Calculated properties

Sc2PtP [Amm2] by r²SCAN => reflectance at a wavelength of 450 nm 52 %, reflectance at a wavelength of 550 nm 47 %, reflectance at a wavelength of 633 nm 43 %, reflectance at a wavelength of 650 nm 42 %
LaCoZn2 [Cmcm] by r²SCAN => La 5d contribution to N(E_F) in states per eV per La atom 0.54, La 4f contribution to N(E_F) in states per eV per La atom 0.11, Co 3d contribution to N(E_F) in states per eV per Co atom 0.59, Zn 3d contribution to N(E_F) in states per eV per Zn atom 0.009
Rh2PdPt3 [P4/mmm] by r²SCAN => calculated VBM–CBM gap 0.0 eV
Mg8Sn4Bi [Pm-3m] by r²SCAN => intraband plasma frequency 4.90 eV, rms Fermi velocity ⟨v_F²⟩^(1/2) 9.79 ×10⁵ m/s, figure of merit ρ_0λ 21.7 ×10⁻¹⁶ Ω m²
Y(ClO4)3 [P6_3/m] by r2SCAN shifted to the HSE06 gap => photon energy at which the direct absorption coefficient reaches 1 μm⁻¹ 7.43 eV, calculated absorption onset relative to the band gap 0.09 eV, photon energy at which the direct absorption coefficient reaches 10 μm⁻¹ 7.75 eV, direct optical absorption coefficient α at λ = 589 nm 0.00 per μm, ideal PCE at 0.5 μm absorber thickness (direct transitions only) 0.0 %
KCO2N3 [P2_1/c] by r²SCAN => shortest C–N distance 1.17 Å, shortest O–N distance 1.24 Å, shortest K–N distance 2.87 Å
Ce8CoGa3 [P63mc] by r²SCAN => shortest Ce–Co distance 2.11 Å, shortest Ce–Ga distance 3.02 Å, shortest Ce–Ce distance 3.03 Å
L12 TiRh3 by r²SCAN => EFG V_zz (Ti) 0.00 ×10²¹ V/m², EFG V_zz (Rh) -3.40 ×10²¹ V/m², EFG asymmetry parameter η at the Rh site 0.00
Hf2V3Mo [R-3m] by r²SCAN => shortest V–Mo distance 2.55 Å, shortest Hf–V distance 2.97 Å
SrMg4Ir [Pmma] by r²SCAN => modulus of rigidity (G) 24.1 GPa, modulus of elasticity 60.4 GPa, transverse contraction ratio 0.25, mass per unit volume 4.27 g cm⁻³, inverse volume compressibility 40.0 GPa, universal anisotropy index A^U 0.43
Ti2C [Pnma] by r²SCAN => L* 69, CIELAB a* 3, colour coordinate b* -3, C*_ab 4
KYFeCl6 [C2] by r2SCAN+U+rVV10 => volume per atom 28 Å³ per atom
RbNa2Cu3P2 [R-3m] by r²SCAN => E_hull 0.0 meV per atom, E_coh 3.09 eV/atom, mass per unit volume 3.93 g cm⁻³
Pd2CuSi4 [R-3m] by r²SCAN => volume-specific absorption cross-section σ_abs/V of a small sphere in H₂O (400–700 nm) 17 μm²/μm³, volume-specific absorption cross-section σ_abs/V of a small sphere in H₂O (700–1350 nm) 5.0 μm²/μm³
Fe3Ge [Fm-3m] by r²SCAN => Fe 3d contribution to N(E_F) in states per eV per Fe atom 0.79, Ge 4s contribution to N(E_F) in states per eV per Ge atom 0.036, Ge 4p contribution to N(E_F) in states per eV per Ge atom 0.23
La5Sb2NSe [P4/mmm] by r2SCAN+rVV10 => D(E_F) 0.75 per eV per atom
Ta4Cu3 [P6/mmm] by r²SCAN => volume per atom 15 Å³ per atom
LaV2Ir2 [I4/mmm] by r²SCAN => shortest V–Ir distance 2.47 Å, shortest La–Ir distance 3.31 Å
Zr2Ru12Si7 [P-6] by r²SCAN => unscreened Drude plasma energy 2.02 eV, lowest of the three principal unscreened plasma energies 1.11 eV, energy of the lowest plasmon mode 22.33 eV, solar absorptance of an opaque sample 40 %, light transmittance τ_v of a 10 nm layer 17 %, width of the hyperbolic region 0.00 eV
HfMnAl2 [Cmcm] by r²SCAN => volume per atom 17 Å³ per atom
ScFe4Al8 [I4/mmm] by r²SCAN => per-atom electron population of the occupied Sc(3d) states 2.0, mean energy of the filled scandium 3d states measured from the Fermi level -1.94 eV, per-atom electron population of the occupied Fe(3d) states 6.9, mean energy of the filled iron 3d states measured from the Fermi level -2.30 eV, per-atom electron population of the occupied Al(3p) states 2.3, mean energy of the filled aluminum 3p states measured from the Fermi level -3.89 eV
C4N5S3 [P-1] by r2SCAN+rVV10 => Pugh ratio (K/G) 1.61, longitudinal speed of sound 3.72 km s⁻¹, transverse acoustic velocity 2.17 km s⁻¹, mean sound speed 2.40 km s⁻¹, Debye temperature T_D 300 K, theoretical minimum κ_L 0.79 W m⁻¹ K⁻¹
Y2CuGa12 [P4/nbm] by r²SCAN => maximum ρλ over the transport axes 41.4 ×10⁻¹⁶ Ω m²
La3MgN [Pm-3m] by r2SCAN+rVV10 => volume per atom 28 Å³ per atom
MnRh4ZnGa2 [P4/mmm] by r²SCAN => per-atom electron population of the occupied Ga(4s) states 1.2, mean energy of the filled gallium 4s states measured from the Fermi level -7.40 eV, per-atom electron population of the occupied Ga(4p) states 2.3, mean energy of the filled gallium 4p states measured from the Fermi level -3.95 eV
RbSnBrCl2 [P21/m] by r2SCAN+rVV10 => shortest Sn–Cl distance 2.49 Å, shortest Sn–Br distance 2.72 Å, shortest Rb–Cl distance 3.31 Å
RbTcCl6 [R-3m] by r2SCAN+rVV10 => formation energy per atom -1.3 eV/atom
PaWO4 [I-4m2] by r2SCAN+U => density of states effective mass for electrons 36 m0, effective density of states in the conduction band at 300 K 5.3e+21 per cm³, CB1–CB2 separation within the CBM spin channel 0.00 eV, hole eff. mass 3.2 m0, density of states effective mass of holes 5.4 m0, effective density of states for holes at T = 300 K 3.1e+20 per cm³
Hf2V4Si3C3 [C2/c] by r²SCAN => per-atom electron population of the occupied Hf(5d) states 3.1, per-atom electron population of the occupied V(3d) states 3.9, mean energy of the filled vanadium 3d states measured from the Fermi level -2.77 eV, per-atom electron population of the occupied Si(3p) states 2.9, per-atom electron population of the occupied C(2p) states 3.3, mean energy of the filled carbon 2p states measured from the Fermi level -4.37 eV
Ca2CmNbO6 [Pc] by r²SCAN => net magnetic moment 0.00 μB per formula unit
PtAuZn2 [P4/mmm] by r²SCAN => calculated VBM–CBM gap 0.0 eV
K10O3I4 [I4/mmm] by r2SCAN+rVV10 => volume per atom 31 Å³ per atom